DFT results

Q: What does HSE06 give for the B_Ga–Sn_Ga pair in gallium arsenide (GaAs) (remark: shallow levels aren't counted)?
A: The charge state with the lowest formation energy at every EF in the gap is 1 e.

Q: What does HSE06 give for B on Si's site next to interstitial Li in diamond cubic Si (Fd-3m) (remark: shallow levels aren't counted)?
A: The charge state with the lowest formation energy at every EF in the gap is 0 e.

Task: estimate the HSE06 result for a Nb_Ti center in tetragonal strontium titanate (I4/mcm) (remark: sensitive to the host's soft mode; the perfect host can distort, which the reference lacks; shallow levels aren't counted).
Answer: charge state with the lowest formation energy at every EF in the gap 1 e

Q: What does HSE06 give for the P_Ge–H_i pair in germanium (Ge) (remark: shallow levels aren't counted)?
A: The charge state with the lowest formation energy at every EF in the gap is 0 e.

Q: What does HSE06 give for the H_i–H_i pair in IGZO (InGaZnO4) (P2/m) (ordered alloy phase) (remark: shallow levels aren't counted)?
A: The charge state with the lowest formation energy at every EF in the gap is 2 e.

Q: What does HSE06 give for the Zn_In–V_O pair in bixbyite indium oxide (remark: shallow levels aren't counted)?
A: The charge state with the lowest formation energy at every EF in the gap is 1 e.